DFT results

Crystal, Space group, System, Functional, Remark, Result
rock salt MgO, -, "migration of the As interstitial, 1- charge state", RPA+ on HSE06's orbitals, this method missed its lab check, E_m (3D) 1.03 eV
bixbyite In2O3, -, "migration of the Cu interstitial, 1+ charge state", r²SCAN, -, E_m (3D) 0.41 eV
ZnSe, -, "Ga migration by the interstitial mechanism, zinc-blende, charge +3", HSE, this method missed its lab check, E_m (3D) 1.98 eV
orthorhombic perovskite AlO3Sc, -, "V_Sc migration, ion charge: 3, path: the easiest", r2SCAN on a learned potential's paths, -, diffusion barrier 3.48 eV
zinc blende TeZn, -, "migration of the Na interstitial, 1+ charge state", RPA+ on HSE06's orbitals, this method missed its lab check, E_m (3D) 0.90 eV
Cu, Fm-3m, "C migration by the interstitial mechanism, fcc", r²SCAN, -, E_m (3D) 1.12 eV
zinc blende AlAs, -, "vacancy-assisted diffusion of substitutional B on Al sites, 3- charge state", r²SCAN, "The lowest form's or the saddle's largest moves, in the smaller cell and then in HSE06, add up to over 0.8 Å, so HSE06's value is less sure", E_m (3D) 2.74 eV; energy of the highest saddle point for an impurity jump 2.74 eV
rutile GeO2, -, "migration of the Hf interstitial, 4+ charge state", r²SCAN, "In r2SCAN a form with the displaced host atom further from the guest, or the host further rearranged, lies up to 0.7 eV below the lowest compact form", migration barrier along [0 0 1] 1.89 eV; three-dimensional diffusion barrier (upper limit) 1.97 eV
wurtzite GaN, -, "migration of the O interstitial, neutral charge state", CCSD(T) embedded in RPA+, this method missed its lab check, migration barrier in the (0 0 1) plane 1.95 eV
La2O3, P-3m1, "Hf migration by the interstitial mechanism, hexagonal, charge +4", r²SCAN, -, migration barrier in the (0 0 1) plane 1.42 eV; three-dimensional diffusion barrier (upper limit) 2.69 eV
monoclinic O2Zr, -, "vacancy-assisted diffusion of substitutional Mg on Zr sites, 6- charge state", r²SCAN, "The guest and the vacancy have formal charges of one sign, so they may repel, and be kept together only by the definition", migration barrier along [0 0 1] 1.89 eV; energy of the highest saddle point for an impurity jump 1.54 eV; upper limit of the migration energy within the (1 0 0) plane 2.33 eV; three-dimensional diffusion barrier (upper limit) 3.14 eV
monoclinic Ba3AuSi2 (barium gold silicide), "P21/c, #14", "V_Ba migration, path: the easiest", r2SCAN on a learned potential's paths, -, diffusion barrier 0.48 eV